Calculated properties

A (110)-oriented surface of Pd5Au4Bi (No. 123) (film thickness 4.7 Å) was studied in r2SCAN+SOC, where its work function equals 5.00 eV.
The (001) surface of Sr2Pd (Pnma) (9.6 Å film) was studied in DFT-r2SCAN, where its work function equals 2.40 eV.
Within DFT-PBEsol, a (110)-oriented surface of L21 NdCu2In (film thickness 4.7 Å) is found to have a work function of 2.80 eV.
A sheet of CoTe (P4/nmm) (3 layers) was studied in DFT-HSE06, where its work function equals 4.36 eV.